[r2SCAN on HSE06 geometries] HfZrO4 in Pc, Cr on Hf's site, polar orthorhombic phase, Hf and Zr in alternate (001) planes, charge -2, spin 2, about C1 symmetry, nucleus: Zr with 7 O at 2.05 to 2.24 Å, 3.39 Å from the atom with the most spin (remark: not checked against measurements): ⁹¹Zr quadrupole coupling constant C_Q = -20.4 MHz
[r2SCAN molecular dynamics] initially bare α-quartz SiO2(0001), closed by siloxane bridges, then modified (added HF: 4.9 per nm²), recoil ejection of Si(OH)2 from the surface, kick along the outward normal to the group Si(OH)2 as a whole, which has 2 Si-O bonds to the surface and whose Si lies 1.32 Å below the highest atom, 1.44 nm² cell at 0 K, one trajectory after a recoil of 19.47 eV: angle between the SiO(OH)₂ velocity and the surface normal at the moment of escape = 43 °, E_trans,∥(SiO(OH)₂) on clearing the surface = 0.84 eV, kinetic energy of the SiO(OH)₂ group about its centre of mass as it comes free = 1.34 eV, total kinetic energy of the slab atoms at the moment the SiO(OH)₂ comes clear = 3.21 eV, maximum substrate atom displacement at the moment of SiO(OH)₂ escape = 2.35 Å
[r2SCAN+rVV10] BF₃ adsorbed on fluorinated anatase TiO₂(101), with 5.2 terminal F and 5.2 bridging F per nm², adsorbed without dissociation, 0.86/nm²: net Bader charge of the adsorbate = 0.00 e, adsorbate-induced shift of the vacuum level = 0.04 eV
[LAK ΔSCF on r2SCAN geometries] non-crystalline In–Ga–Zn oxide with [In]:[Ga]:[Zn] = 10:1:1, metal with a share of the trapped electrons at an O vacancy (charge 0) (remark: not checked against measurements; a learned potential made the glass; some sites may ionize in a larger cell; some sites aren't minima in HSE06; some sites include a lasting rearrangement of the glass): Ga 2p BE shift vs. the defect-free film's Ga mean (average of 7 Ga sites) = -0.43 eV, minimum Ga 2p core-level shift (CLS) across 7 Ga sites, referenced to the mean Ga binding energy in the defect-free film = -0.85 eV, highest gallium 2p binding-energy shift among the 7 sites occupied by gallium, with that element's mean in the defect-free film taken as zero = 0.14 eV, dispersion (1 s.d.) of gallium 2p core-level shifts among the 7 such sites occupied by gallium = 0.39 eV
[HSE06] zinc-blende SiGe in F-43m, interstitial Mn, an ordered alloy, charge 0, spin 3/2, about C3v symmetry, nucleus: Si with 4 Ge at 2.40 Å, 4.59 Å from the atom with the most spin, mean of 6 alike (remark: the ground state is unsure; the isotropic part lacks core polarization): Si-29 contact hyperfine constant = 3.61 MHz, A_dip(²⁹Si) (A∥ = A_iso + 2A_dip) = -0.28 MHz
[r2SCAN+rVV10 on r2SCAN geometries] CdTe in F-43m, cleavage on the (100) plane, cut between atomic planes 1.64 Å apart, with Te outermost on one side and Cd on the other (remark: not checked against measurements): critical stress σ_c for rigid cleavage, estimated at the r²SCAN peak-stress opening = 12.8 GPa
[LDA] tetragonal P42/nmc HfO₂ with La substituting 12.5% of the cation sites and F substituting 6.25% of the anion sites, fully relaxed, single Hf₂₈La₄O₆₀F₄ SQS (remark: not checked against measurements; the tetragonal cell is distorted, and is tetragonal only on average): mean optical dielectric constant = 5.01
[r2SCAN+rVV10] a 5-atom Zn cluster on monolayer 1T-HfS2, unreacted with the surface (remark: this method missed its lab check): energy difference between heaped or upright and flat-lying structures (former minus latter) = 0.30 eV
[r2SCAN] fluorine interstitial (F_i) in a-In-Ga-Zn-O with In:Ga:Zn = 3:1:1, site where it relaxes to a fluoride ion in the -1 charge state, d(F–In) = 2.17, 2.29, 2.35 Å, E_F = E_C, μ_F = ½E(F₂) (remark: a learned potential made the glass; not checked against measurements; one site in one model): formation energy in charge state -1 = -3.09 eV
[r2SCAN] amorphous In-Ga-Zn oxide (In:Ga:Zn = 3:2:1), In atom (bonded to 6 O at 2.13 to 2.34 Å), defect-free, quenched sample 7 (remark: such values missed their lab check, which had only other elements; a learned potential made the glass; the sign means little, as η is near 1): QCC C_Q for In-115 = -82 MHz, electric field gradient asymmetry parameter = 0.94
[PW6B95-D3(BJ)//ωB97X-D3(BJ)] the gas-phase oxidative addition Cu(acac) + CH3CH2I → Cu(C2H5)(acac)I, acac: acetylacetonate (remark: the same calculation in ωB97M-V missed its lab check on transition metals' reaction enthalpies): molar reaction enthalpy Δ_rH at T = 298 K = -62.9 kJ/mol
[r2SCAN+rVV10] BN in P6₃/mmc, hexagonal, layered hexagonal phase, uniaxial tensile stress along [21̄1̄0], transverse stresses relaxed: deformation energy ΔE at 15% strain in tension = 415.9 meV atom⁻¹, deformation energy ΔE at 17.5% strain in tension = 539.0 meV atom⁻¹, deformation energy ΔE at 18.8% strain in tension = 603.8 meV atom⁻¹, deformation energy ΔE at 20% strain in tension = 669.9 meV atom⁻¹, deformation energy ΔE at 22.5% strain in tension = 806.2 meV atom⁻¹
[r2SCAN+rVV10] GaAs(001)-c(4×4)α, otherwise clean, reaction H2(g) + CH3* → H* + CH4(g) (exchange with a surface group; the molecule's H atom bonds to the surface group's C atom, and the rest of the molecule stays on the surface) at a surface Ga atom, H on a neighbouring As, middle dimer of its block, 1.28 nm² cell: minimum possible magnitude of the imaginary frequency at the saddle point = 1224 cm⁻¹
[rev-vdW-DF2] unmodified iridium (111), ordered monolayer of the amine C10H6F17N (R-NH2 → RNH2*, R = 1H,1H,2H,2H-perfluorodecyl), 2.62 molecules/nm², 1 per cell (remark: this kind of calculation missed its lab check; such tilts were far too large): off-normal tilt of the molecular chains = 50 °
[r2SCAN+rVV10] a shorted capacitor of wurtzite Al0.67Sc0.33N (0001) between Ti-ended TiN(111) electrodes, 8 cation planes thick, ordered alloy with zigzag chains of the rarer cation, rock-salt TiN strained to fit the film, abrupt single-domain model, with Hf in place of all the outermost cations at its top interface, polarized toward the top interface (remark: not checked against measurements; the electrode is strained by up to 5.6%): electric field in the film perpendicular to the interfaces (positive in the polarisation direction) = 2.2 MV/cm
[r2SCAN] Si vacancy near the SiO₂/relaxed Si₀.₅Ge₀.₅(001) interface, 1.8 Å into the Si0.5Ge0.5 from interface 2, at a site bonded to 1 Ge + 1 O + 2 Si, Fermi level at the VBM of Si0.5Ge0.5, against Si (remark: one site in one model; the defect moves or rebonds away from this site; not checked against measurements): defect formation energy in charge state +2 = 3.40 eV
[r2SCAN+rVV10] one Pb atom on free-standing monolayer 1H-MoTe2 with O in place of one Te of the upper face, where it lands from above: Bader partial charge of lead = 0.76 e, m_Hirshfeld(Pb) = 0.37 μB, net spin magnetization = 2 μB, distance of closest approach between Pb and O atoms = 2.28 Å, distance of closest approach between Pb and Te atoms = 3.19 Å, distance of closest approach between Pb and Mo atoms = 3.22 Å
[r2SCAN with HSE06 band edges] HfO₂ in P4₂/nmc, tetragonal, Mg_{Hf} center (remark: the host's gap may be too narrow; the carriers probably lie mostly on the host's atoms): E(0/2+) - E_VBM = 1.41 eV, E_CBM - E(0/2+) = 4.95 eV
[r2SCAN on HSE06 geometries] GaN, Zn_{Ga}–Mn_{Ga}, charge -1, spin 2, about Cs symmetry, nucleus: Ga with 4 N at 1.93 to 1.95 Å, 3.21 Å from the atom with the most spin, mean of 2 alike (remark: the isotropic part lacks core polarization; in a test radical the isotropic part was over 25% off the all-electron value): isotropic hf interaction constant a of ⁶⁹Ga = 17.0 MHz, ⁶⁹Ga anisotropic hyperfine parameter b (A∥ = a + 2b) = 0.83 MHz
[r2SCAN ΔSCF on HSE06 geometries] Al₂O₃/4H-SiC(0001) stack, Al atom (bonded to 2 O at 1.77 to 1.79 Å, 1 C at 1.97 Å and 1 Al at 2.59 Å; 2.0 Å from the defect's centre; 1.1 Å into the amorphous Al2O3 from the interface at the C face (000-1) of 4H-SiC) at an O vacancy (charge -1; spin moment 1 μB; 1.8 Å into the amorphous Al2O3 from the interface at the C face (000-1) of 4H-SiC) in a stack (remark: atoms' shifts narrowly missed their lab check; one small model of the interface; the mean of any spin-split line; the frozen core made Al's shifts 12% off in test molecules): Al 2p core-level shift with respect to the mean binding energy in the interior of a-Al₂O₃ without the defect = -2.10 eV
[r2SCAN] tin-doped InP (F-43m) with a dopant concentration of 6.1×10²⁰ atoms/cm³ (3.12% of the phosphorus replaced), periodic impurity array (q = 0), undoped r2SCAN+rVV10 latt. params., w/o SOC (remark: not checked against measurements; its carriers are neither clearly free nor bound; the valence band edge is ill-defined): calculated minority-spin in-gap impurity band centroid above the valence band edge = 0.14 eV, calculated lowest energy of the in-gap impurity band in the minority-spin channel with respect to the valence band edge = 0.00 eV, calculated minority-spin in-gap impurity band maximum above the valence band edge = 0.31 eV, occupancy of the minority-spin in-gap impurity band = 71 %, Sn contribution to the minority-spin impurity band in the band gap = 22 %, fraction of the minority-spin in-gap impurity band localized on the nearest neighbors of Sn = 18 %
[LDA] polar orthorhombic (Pca21) HfO2 with Al on 3.12% of the cation sites and P on 3.12% of the cation sites, stress-free, one quasi-random Hf30AlPO64 cell, single domain, axis 1 the long one and 3 along the polarization as counted from fluorite (remark: not checked against measurements; a more distorted form of the stress-free polar phase is lower): second-order elastic constant C11 = 368 GPa, second-order elastic constant C22 = 374 GPa, second-order elastic constant C33 = 381 GPa, second-order elastic constant C23 = 135 GPa, second-order elastic constant C13 = 122 GPa, second-order elastic constant C12 = 144 GPa
[HSE06 at r2SCAN's lattice] alpha-Al₂O₃ in R3̄c, rhombohedral, Alᵢ center, charge -1, C1 symmetry, atom: the defect's Al, with 3 O and 2 Al as neighbours (remark: the structure may be metastable in r2SCAN): highest local vibrational mode (LVM) frequency with only this atom allowed to move = 528 cm⁻¹
[r2SCAN] PtAl₂ in Fm3̄m, cubic, fluorite, under uniaxial compressive stress in the [110] direction: lowest phonon frequency at 4% compressive strain (small-supercell wavevectors, translational modes excluded, negative if imaginary) = 1.29 THz, lowest phonon frequency at 5% compressive strain (small-supercell wavevectors, translational modes excluded, negative if imaginary) = 0.62 THz
[DD-PBE0 on HSE06 geometries] monoclinic ZrO2 in P21/c, W on Zr's site, charge +1, spin 1/2, about C1 symmetry, nucleus: Zr with 7 O at 2.05 to 2.27 Å, 3.44 Å from the atom with the most spin (remark: hardly checked against measurements for such a metal; the isotropic part is numerically unsure by about 3 MHz; the isotropic part lacks core polarization): ⁹¹Zr isotropic hyperfine coupling constant = -17.1 MHz
[PBEsol on r2SCAN geometries] extra Ti atom in organosilicate glass (SiCOH) with one methyl group to each Si, total charge +1, E_F halfway between the band edges, sample mean over cells with the metal at each cell's lowest-energy site (remark: not checked against measurements; the glass is a bond-switching model): heat of solution relative to bulk Ti = 2.16 eV, solution energy relative to an isolated Ti atom = -3.67 eV
[HISS] AlN, v_{Al}–Ga_{Al}, total magnetic moment 3 μB for q = 0 and 2 μB for q = -1 (remark: such values missed their lab check): 0 K emission peak width (FWHM) for capture of a CBM electron by the 0 charge state = 0.53 eV, emission FWHM at 0 K for hole capture in charge state -1 = 0.50 eV
[r2SCAN] amorphous In-Ga oxide (In:Ga = 1:1), In atom (bonded to 5 O at 2.04 to 2.26 Å) (the lower in coupling of 2 such), defect-free, quenched sample 6 (remark: such values missed their lab check, which had only other elements; a learned potential made the glass): QCC C_Q for In-115 = -187 MHz, electric field gradient asymmetry parameter = 0.51
[optB88-vdW//rev-vdW-DF2] Hf(N(CH3)2)Cp(NH) adsorbed on Hf/N-terminated HfN(100) (remark: the same calculation in rev-vdW-DF2 missed its lab check): ΔE_form (ref. Hf(s), CH₄(g), NH₃(g), H₂(g)) = 2.40 eV
[PBE0-D3(BJ)//ωB97X-D3(BJ)] reactant complex of the gas-phase ligand exchange Pt(CH3)3Cp + AlCl3 → Pt(CH3)2CpCl + Al(CH3)Cl2, singlet spin state (remark: not checked against measurements): ΔH_298 with respect to the isolated reactants = -96.3 kJ/mol
[r2SCAN on HSE06 geometries] InGaZnO₄ in P2/m, monoclinic, N_{O}–N_{O}, Ga and Zn ordered in rows, charge -1, spin 1/2, on the O site with 2 Ga and 2 Zn at a mean 2.03 Å and the O site with 2 Ga and 2 Zn at a mean 2.03 Å, about C1 symmetry, nucleus: Ga with 2 N at 1.87 to 1.94 Å and 2 O at 1.90 to 1.98 Å, 1.94 Å from the atom with the most spin: nuclear quadrupole coupling constant (NQCC) of gallium-69 = -39.2 MHz, Voronoi spin population of the atom = -0.008 electrons
[HSE06] Ge, Cu_{Ge} center, at the measured lattice, charge 0, spin 1/2, about Cs symmetry, nucleus: Cu with 4 Ge at 2.30 to 2.38 Å, part of the defect and with the most spin (remark: transition-metal guests' couplings missed their lab check; probably depends on the cell's size; sensitive to the k-mesh; much of the isotropic part may be the PAW potential's error; rough, as it's sensitive to the k-mesh; the orbital term is left out, and may be large): principal value of A(⁶³Cu) closest to zero = 40.4 MHz, principal copper-63 hyperfine component of intermediate magnitude = -42.7 MHz, largest-magnitude principal ⁶³Cu HFCC = -115 MHz, core-polarization contribution to the isotropic hyperfine coupling constant of ⁶³Cu = -13.2 MHz